Calculations on amorphous indium zinc oxide (2:1 In:Zn) with one O replaced by F (mean over sites, EF = E_CBM, vs. ½F2 and ½O2) with DD-PBE0 (remark: a learned potential made the glass; not checked against measurements; only 8 of 16 sites gave a value; the sites that gave a value needn't be typical; some sites trap no further electrons; some of its traps are shallow in r2SCAN, and may ionise in a larger cell) yield an E^f (q = -1) of 0.38 eV.
With HSE06 on r2SCAN+rVV10 geometries, we obtain for the polar Ab Bc configuration of parallel bilayer BN (biaxial strain ε = -4%, site order: bottom to top, uppercase = anion) (remark: not checked against measurements; the conduction edge is a shallow state that may depend on the vacuum's width) a CBM energy at the Γ point referenced to the top-surface vacuum level of -0.733 eV, a proportion of the conduction-band-edge state localised in layer 1 from the bottom of 44 % and a proportion of the conduction-band-edge state localised in layer 2 from the bottom of 56 %.
Calculations on a Zn atom (bonded to 4 O; 2.85 Å from the defect) at an O vacancy (charge 0; the missing O was bonded to 2 Ga and 1 Zn; nearest metals Ga at 1.4 Å, Ga at 1.5 Å, Zn at 2.8 Å, In at 2.9 Å and In at 3.4 Å) in amorphous-phase InGaZnO4 with LAK on r2SCAN geometries (remark: such values missed their lab check; a learned potential made the glass; includes a lasting rearrangement of the glass) yield a zinc-67 quadrupolar coupling C_Q of 16.2 MHz.
With transition-state theory on r2SCAN+rVV10, we obtain for the reaction [C11H19O2]* + RuO4 → [C11H19O2]O2RuO2* at a full inhibitor layer of 2,2,6,6-tetramethyl-3,5-heptanedione (enol) (bound by Hthd + OH* → C11H19O2* + H2O; 1.4 per nm²), less one molecule per cell, on non-crystalline SiO2 with 4.1 surface OH groups per square nanometer (A = 1.45 nm², P = 10 Pa) (remark: not checked against measurements; an unconfirmed saddle; one patch of a glass that a learned potential made; the slab has a lower form; with estimated vibrations) an Arrhenius activation energy of the reaction from the adsorbed state at 250 °C of 0.40 eV, a log10 of the first-order pre-exponential factor for reaction of the adsorbed species in s⁻¹ at 250 °C of 11.8, a log10 of the first-order rate constant for reaction of the adsorbed species, in s⁻¹, at 250 °C of 7.9 and a base-10 logarithm of the per-site forward rate in s⁻¹ at 250 °C, assuming no reverse reaction of 1.6.
Calculations on the reaction [C2H3O2]* + Ru(EtCp)2 → EtCp* + [C2H3O2]Ru(EtCp)* (Ru(EtCp)2 = bis(ethylcyclopentadienyl)ruthenium) at a full inhibitor layer of acetic acid (bound by AcOH → C2H3O2* + ½ H2; 7.6 per nm²) on clean ruthenium (0001) surface (supercell area of 1.57 nm²) with rev-vdW-DF2//r2SCAN+rVV10 (remark: not checked against measurements; from a constrained structure, not a true saddle; its electronic state is in doubt) yield an ETS relative to the separated reactants of 8.03 eV and a transition-state energy relative to the adsorbed state of 8.45 eV.
Calculations on a Zn atom (bonded to 5 O; to 6 O without the defect; 2.53 Å from the defect) at an O vacancy holding one H (charge +1; as H on metal; the missing O was bonded to 1 In and 3 Zn; nearest metals Zn at 2.0 Å, In at 2.1 Å, Zn at 2.4 Å, Zn at 2.5 Å and Zn at 3.4 Å) in amorphous InGaZnO_x (In/Ga/Zn molar ratio 3/1/2) with DFT (r2SCAN) (remark: not checked against measurements; a learned potential made the glass; without the cell's charged background, about 0.2 eV higher per unit of positive charge; with the core hole its sign may differ) yield a Zn 1s BE shift (initial state only) vs. mean Zn BE of the defect-free film of -0.01 eV and a Zn 1s BE shift (initial state only, same atom, defective minus pristine) of 0.33 eV.
With PBE0-D3(BJ)/SMD//B3LYP-D4 with 12 explicit outer waters, we obtain for [Co(C3H3O4)(H2O)5]⁺ = [Co(C3H2O4)(H2O)4] + H2O + H⁺ (aqueous) (ligand, in any protonation state: malonate) (remark: the same calculation in ωB97M-V/SMD missed its lab check; the method's mean absolute error on like measurements is 2.2 log units) an acidity constant pK_a at 25 °C of 0.1.
With r2SCAN-D4//ωB97X-D3(BJ), we obtain for the gas-phase ion-pair formation e⁻ + SnCl2(SMe2) → SnCl2⁻ + Me2S⁺ + e⁻ (remark: not checked against measurements) a thermodynamic threshold (T = 0 K) of 7.63 eV.
With ωB97M-V//ωB97X-D3(BJ), we obtain for the gas-phase reaction Ru(C2H5)Cp(CO)2 + B(OH)(OSiH3)2 → Ru(OB(OSiH3)2)Cp(CO)2 + C2H6 (second reactant: a molecular model of boron's hydroxyl; surface modeled: silica) (remark: not checked against measurements) an enthalpy change from reactants to products at 298 K of -24.6 kJ/mol, a ΔrG(100 °C, 1 bar) of -10.4 kJ/mol, a ΔrG(200 °C, 1 bar) of -5.8 kJ/mol, a ΔrG(300 °C, 1 bar) of -1.0 kJ/mol and a ΔrG(400 °C, 1 bar) of 3.9 kJ/mol.
With DFT (PBEsol), we obtain for Sr-substituted polar orthorhombic HfO2 with Sr on 3.12% of cation sites and 1.56% of the O sites vacant to compensate it (ε_biax = -2%, (001) film, one Hf31SrO63 SQS, monodomain, axes: 1 long, 3 along P (P = 0 in fluorite)) (remark: not checked against measurements) a C44 of 91 GPa, a C55 of 94 GPa and a C66 of 135 GPa.
With ωB97X-D3(BJ), we obtain for the gas-phase oxidative addition Mo(CH2CHCH2)Cp(CO) + H2O → MoH(CH2CHCH2)Cp(OH)(CO) a q(Mo) (Hirshfeld, product) of 0.47 e.
Calculations on initially bare Si0.5Ge0.5(100), with buckled dimers (p(2×2)), after adsorbing 3.3 F per nm² (cell area 1.23 nm²) with r2SCAN+rVV10 (remark: one random arrangement of the alloy) yield a broken backbonds per supercell of 0.0.
With r2SCAN+rVV10, we obtain for an isolated slab with 3 metal-atom layers built from bulk ferroelectric Pca21 Hf0.5Zr0.5O2 in the (111) orientation (spontaneous polarization along c, Hf/Zr/Hf/Zr plane sequence, 4 H2O/45 Å² adsorbed on each face, 1 H⁺/45 Å² shifted from the + face to the − face) (remark: not checked against measurements) an average bond length d_avg of O coordinated to 3 metal atoms at the surface with negative polarization charge of 2.12 Å, an average Bader charge of O bonded to 3 cations at the negative polar face of -1.32 e, an average bond length d_avg of O coordinated to 4 metal atoms at the surface with negative polarization charge of 2.18 Å, an average Bader charge of O bonded to 4 cations at the negative polar face of -1.33 e, an average cation–OH bond length for 1-fold coordinated OH on the negative polar surface of 2.19 Å and a Bader charge averaged over OH species bonded to 1 cation at the surface with negative bound charge of -0.70 e.
With PBE0-D3(BJ)/SMD//B3LYP-D4 with no outer waters, we obtain for the aqueous equilibrium [Ti(OH)4(H2O)2] + C2H5NO2 ⇌ [Ti(C2H4NO2)(OH)3(H2O)] + 2 H2O (ligand, in any protonation state: acetohydroxamate) (remark: not checked against measurements, and ωB97M-V/SMD's mean absolute error on binding constants is 8.1 log units) a decimal logarithm of the equilibrium constant K at 25 °C of 11.6.
Calculations on N2O adsorbed on fluorinated α-Al2O3(0001), with 15.3 bridging F per nm² (coverage 0.73 per nm², intact) with r2SCAN+rVV10 yield a Bader net charge on the adsorbed molecule or its fragments of 0.00 e and an adsorption-induced vacuum level shift of -0.01 eV.
With transition-state theory on optB88-vdW//r2SCAN+rVV10, we obtain for the reaction Ru(tmm)(CO)3 → C7H5O3Ru* + H* (by C-H scission; Ru(tmm)(CO)3 = tricarbonyl(trimethylenemethane)ruthenium) at a full inhibitor layer of acetylacetone (enol) (bound by Hacac → C5H7O2* + ½ H2; 3.3 per nm²) on clean molybdenum (110) surface (A = 1.54 nm², P = 10 Pa) (remark: not checked against measurements; with estimated vibrations) a log10 of the first-order rate constant for reaction of the adsorbed species, in s⁻¹, at 250 °C of -17.3.
With PBE0-D3(BJ)//ωB97M-V, we obtain for the gas-phase reaction Mo(OEt)4 → MoH(OEt)3 + MeCHO (remark: not checked against measurements; the saddle lies below the separated products) a ΔH‡_298K for a single step of 124.3 kJ/mol.
With DD-PBE0, we obtain for interstitial O in amorphous In-Ga oxide (In:Ga = 3:1) (at a site where it rests at charge 0 as a peroxide ion, with O bonded to Ga at 2.04 Å, In at 2.14 Å, and O bonded to In at 2.16 Å, In at 2.32 Å, In at 2.40 Å) (remark: a learned potential made the glass; not checked against measurements, and a related check on crystals missed; one site in one model) a (2-/0) thermodynamic transition level below the conduction band edge of 0.79 eV and a (2-/0) thermodynamic transition level above the valence band edge of 2.24 eV.
With collision-limit rate theory on ωB97M-V//ωB97X-D3(BJ), we obtain for the gas-phase reaction between HfCl4 and SiCl2 yielding the insertion product Hf(SiCl3)Cl3 (remark: this method missed its lab check on rates; no saddle was found, and the real rate may be far lower; may be far slower at low pressure; the bond is only partly broken in the product) a log₁₀ of an upper limit to the reaction efficiency per collision at 100 °C in the high-pressure limit of -0.8, a log₁₀ of an upper limit to the reaction efficiency per collision at 200 °C in the high-pressure limit of -1.6, a log₁₀ of an upper limit to the reaction efficiency per collision at 300 °C in the high-pressure limit of -2.2 and a log₁₀ of an upper limit to the reaction efficiency per collision at 400 °C in the high-pressure limit of -2.5.
With HSE06-D3(BJ)//r2SCAN+rVV10, we obtain for the etch step (*Si)2(*SiH)SiH + H2O(g) → (*Si)2SiH(OH) + *SiH2 (H2O breaking the Si-Si dimer bond) on Si(100)-(2×1), with one H on each dimer atom (1.18 nm² cell) (remark: r2SCAN+rVV10 missed its lab check on barriers) an intrinsic barrier from the adsorbed state of 1.34 eV, a transition state energy with respect to the separated reactants of 1.12 eV, an activation energy of the reverse reaction of 1.79 eV and an overall activation energy, taken as the largest climb from any state to a later one of 1.34 eV.
With ωB97X-D3(BJ), we obtain for the reactant complex of the gas-phase ligand exchange Pt(MeCp)(CH3)3 + AlH3 → PtH(MeCp)(CH3)2 + AlH2(CH3) (total electron spin 0) a C–Al Mayer bond order (longer extra bond linking the reactants) of 0.12 and a sum of Hirshfeld charges on the atoms of the first reactant of 0.18 e.
With ωB97M-V//r2SCAN+rVV10, we obtain for the ligand transfer F* + AlCl(CH3)2 → CH3* + AlFCl(CH3), which hands CH3 to the added Al atom (originally bonded to 5 F; already with 2 CH3 in place of as many F) on α-AlF3(01-12) with one added AlF3 unit (1.92 nm² cell) (remark: r2SCAN+rVV10 missed its lab check on barriers; a higher saddle may lie on the way) an intrinsic barrier from the adsorbed state of 1.84 eV and a transition state energy with respect to the separated reactants of -0.40 eV.
Calculations on the gas-phase dissociation C6H5Br⁺ → Ph⁺ + Br (parent molecule: bromobenzene) with ωB97M-V//ωB97X-D3(BJ) (remark: not checked against measurements) yield a reaction energy for dissociation at 0 K of 2.71 eV.
Calculations on an ordered monolayer of the thiol C6H5F9S (R-SH → RS* + ½ H2, R = 1H,1H,2H,2H-perfluorohexyl) on bare Cu(111) substrate (areal density 3.04 nm⁻², 1-molecule supercell) with rev-vdW-DF2 (remark: without the metal adatoms that real thiolates bind) yield a gauche defect count of the molecular tails of 0 per cell, an average number of bonds formed with the substrate of 3 per molecule and an average distance from the adsorbate's S to the surface Cu atoms it is bonded to of 2.48 Å.